Si solute at the Σ13 (320)/[001] symmetrical tilt grain boundary of fcc Cu, one solute atom per 0.69 nm² by PBEsol (remark: only its sign in r2SCAN was checked against measurements) => Rice-Wang change in cleavage work per impurity atom (negative when embrittling), impurity left in place on cleavage 0.02 eV
Zr at the Σ11 (332)[1-10] symmetric tilt grain boundary in bcc Mo, one solute atom per 0.93 nm² by RPBE (remark: only its sign in r2SCAN was checked against measurements) => Rice-Wang change in cleavage work per impurity atom (negative when embrittling), impurity left in place on cleavage 0.01 eV